DFT-PBEsol run on V₂CP MAX phase finished: volume = 10.8 Å3/atom